Simulation summary

With PET-OMAD-S (machine-learned potential), we obtain for rhombohedral Mg₃Hg₂SSe₄ [No. 160] a VRH shear modulus G of 13.51 GPa, an E_VRH of 37.08 GPa, an elastic constant C11 of 71.66 GPa, an elastic constant C12 of 40.29 GPa, an elastic constant C13 of 34.31 GPa and an elastic constant C33 of 76.54 GPa.